Q: What does LDA give for ordered Ge₀.₅Si₀.₅O₂ in Cm (ordering with Cm symmetry, 50% of pairs unlike) (remark: doubtful: it includes the strain energy of another functional's geometry)?
A: The total energy with respect to the Cm configuration with 75% unlike-atom pairs is -0.997 meV atom⁻¹.